Calculations on trigonal Cd₃HgSTe₃ [P3m1, trigonal] with r²SCAN yield a lowest Γ-point phonon frequency excluding acoustic modes (imaginary reported as negative) of 19.21 1/cm, an average κ_L at 300 K of 1.412 W/(m K), a phonon thermal conductivity perpendicular to the c-axis at 300 K of 1.562 W/(m K), a phonon thermal conductivity along the c-axis at 300 K of 1.112 W/(m K) and an average κ_L at 300 K (isotopically pure) of 1.423 W/(m K).